Crystal  System  Theory  Remark  Result
Cl at the Σ3 (112)[1-10] symmetric tilt grain boundary in bcc Mo  one solute atom per 0.73 nm²  r²SCAN  this method missed its lab check  ΔE_seg for the most stable segregation site, bulk Mo substitutional reference (negative = attractive) -0.63 eV
Cl segregant at the Ta-terminated Mo(110)/WC-type TaN(0001) coincidence interface  one solute atom per 1.05 nm², matched at 15:14 surface cells, rotated by 0.4°, TaN strained by 1.4% and -0.7%  RPBE  not checked against measurements; an idealized interface, with no sites tried inside the TaN  ΔE_seg for the most stable segregation site, bulk Mo substitutional reference (negative = attractive) -0.43 eV
interfacial Mn at coincident Mo(001)/TiN(001)  one solute atom per 0.79 nm², matched at 8:9 surface cells, rotated by 45°, TiN strained by -0.7% and -0.7%  RPBE  not checked against measurements; an idealized interface, with no sites tried inside the TiN  ΔE_seg for the most stable segregation site, bulk Mo substitutional reference (negative = attractive) -1.26 eV
Al at the Mo(110)/Ru(0001) coincidence interface  one solute atom per 1.05 nm², matched at 15:16 surface cells, rotated by 24.7°, Ru strained by 3% and 0.9%  GGA-PBEsol  not checked against measurements; an idealized interface, with no sites tried inside the Ru  ΔE_seg for the most stable segregation site, bulk Mo substitutional reference (negative = attractive) -0.22 eV
Mn at the Mo(110)/α-Al2O3(0001) coincidence interface with Al-terminated α-Al2O3  one solute atom per 0.77 nm², matched at 11:4 surface cells, rotated by 7.1°, Al2O3 strained by 2.4% and -3.9%  GGA-PBEsol  not checked against measurements; an idealized interface, with no sites tried inside the Al2O3; the cell's two interfaces act on each other across the thin layer  ΔE_seg for the most stable segregation site, bulk Mo substitutional reference (negative = attractive) -0.67 eV
interfacial Cu in the Mo(110)/Si3N4(0001) coincidence interface (beta polymorph of Si3N4)  substituting on the most compressed Mo site, one solute atom per 1.05 nm², matched at 15:2 surface cells, rotated by 19.5°, Si3N4 strained by 3.6% and 1.5%  r²SCAN  not checked against measurements; an idealized interface, with no sites tried inside the Si3N4  E_seg relative to a substitutional site in bulk Mo (negative if bound) 0.12 eV
Cl at the Mo(110)/N-terminated wurtzite AlN(000-1) coincidence interface  substituting on the most compressed Mo site, one solute atom per 0.84 nm², matched at 6:5 surface cells, rotated by 19.5°, AlN strained by 1.4% and -0.6%  r²SCAN  not checked against measurements; an idealized interface, with no sites tried inside the AlN  E_seg relative to a substitutional site in bulk Mo (negative if bound) -2.30 eV